crystal & space group & case & functional & computed E$_{g}$ [eV] \\
\hline
PdSrSb & P$\bar{6}$m2 & +2% uniaxial strain parallel to [1$\bar{1}$00] & r2SCAN & 0.00 \\